At the r2SCAN meta-GGA level, Rh<sub>5</sub>CoFe<sub>6</sub> (Immm) shows a net magnetic moment of 2.23 μB per atom.
At the r2SCAN+rVV10 level, Ga<sub>2</sub>MgSiAs<sub>4</sub> (I-42m) shows a bulk modulus of 71 GPa.
At the r2SCAN meta-GGA level, TcMo<sub>4</sub>WC<sub>6</sub> (P-62m) shows a volume of 10.2 Å³ per atom.
According to r2SCAN meta-GGA, Sc<sub>3</sub>SrAs<sub>3</sub> (R-3c) has a volume of 22.8 Å³ per atom.